First-principles data

1. rhombohedral MnTe₂ (manganese ditelluride) (space group R3̄m), -1.6% biaxial strain in the (0001) plane: rev-vdW-DF2 strain perpendicular to the (0001) plane 1.912 %
2. Heusler TiRu₂Al (space group Fm3̄m): DFT (PBEsol) bulk modulus K 229 GPa
3. rhombohedral Pt₂SSeTe₂ (space group R3m): rVV10 density of states N(E) averaged over approximately EF ± 0.2 eV 0.639 states/eV per atom
4. orthorhombic ZrTaMo₂S₈ (space group Pmm2): rev-vdW-DF2 density of states N(E) averaged over approximately EF ± 0.4 eV 0.540 states/eV per atom